DFT results

Formula & Space group & Theory & Remark & Result \\
\hline
Ca3Ni7Al2 & R-3m & r2SCAN & - & second-order elastic constant C11 167 GPa; second-order elastic constant C12 62.9 GPa; second-order elastic constant C13 68.0 GPa; second-order elastic constant C33 196 GPa; second-order elastic constant C44 47.8 GPa; second-order elastic constant C14 11.1 GPa \\
Pd5Ag2Au2 & No. 2 & r2SCAN & - & second-order elastic constant C24 14.9 GPa; second-order elastic constant C25 8.7 GPa; second-order elastic constant C26 -3.7 GPa; second-order elastic constant C34 -6.3 GPa; second-order elastic constant C35 -17.0 GPa; second-order elastic constant C36 -17.3 GPa \\
BaAu6In4 & P-6 & r2SCAN & - & second-order elastic constant C11 92.4 GPa; second-order elastic constant C12 62.4 GPa; second-order elastic constant C13 68.2 GPa; second-order elastic constant C33 103 GPa; second-order elastic constant C44 23.6 GPa \\
V2Fe3 & No. 139 & r2SCAN & - & second-order elastic constant C11 268 GPa; second-order elastic constant C12 94.3 GPa; second-order elastic constant C13 88.1 GPa; second-order elastic constant C33 248 GPa; second-order elastic constant C44 102 GPa; second-order elastic constant C66 112 GPa \\
BiSn4Te5 & No. 87 & r2SCAN+rVV10 & elastically unstable & second-order elastic constant C11 87.7 GPa; second-order elastic constant C12 41.3 GPa; second-order elastic constant C13 14.1 GPa; second-order elastic constant C33 106 GPa; second-order elastic constant C44 1.1 GPa; second-order elastic constant C66 15.6 GPa \\
BaLaAg2 & No. 31 & r2SCAN & - & second-order elastic constant C11 54.2 GPa; second-order elastic constant C12 28.9 GPa; second-order elastic constant C13 29.4 GPa; second-order elastic constant C22 47.7 GPa; second-order elastic constant C23 25.9 GPa; second-order elastic constant C33 50.0 GPa \\
MoFeB2 & No. 38 & r2SCAN & - & second-order elastic constant C44 176 GPa; second-order elastic constant C55 183 GPa; second-order elastic constant C66 218 GPa \\
Cu4AuZn5 & No. 123 & r2SCAN & - & second-order elastic constant C11 145 GPa; second-order elastic constant C12 133 GPa; second-order elastic constant C13 127 GPa; second-order elastic constant C33 157 GPa; second-order elastic constant C44 83.5 GPa; second-order elastic constant C66 89.7 GPa \\